- Al₂Co₃Ta (space group P4/mmm): r2SCAN meta-GGA density of states within about 0.4 eV of the Fermi level 0.500 states/eV per atom, highest zone-centre vibration of the computed cell 409.7 cm⁻¹
- In4NSb3 (space group Pmm2): DFT (PBEsol) density of states within about 0.4 eV of the Fermi level 0.199 states/eV per atom, highest zone-centre vibration of the computed cell 464.8 cm⁻¹
- HfRu₆Sc₃Zr₂ (space group Immm): optB86b-vdW density of states within about 0.4 eV of the Fermi level 0.525 states/eV per atom
- Ba2AuAgAs2 (space group Amm2): r2SCAN meta-GGA density of states within about 0.4 eV of the Fermi level 0.053 states/eV per atom, highest zone-centre vibration of the computed cell 178.2 cm⁻¹
- MoNb₂S₄Se₄W (space group Pmm2): HSE06+D3(BJ) density of states within about 0.4 eV of the Fermi level 0.333 states/eV per atom
- IrRuSc₃Tl (space group I4/mmm): vdW-DF density of states within about 0.4 eV of the Fermi level 0.400 states/eV per atom
- CuRhZr₄ (space group P4/mmm): vdW-DF3-opt2 density of states within about 0.4 eV of the Fermi level 0.800 states/eV per atom
- AgF₈Sc₂ (space group C2/m): optB88-vdW density of states within about 0.4 eV of the Fermi level 0.213 states/eV per atom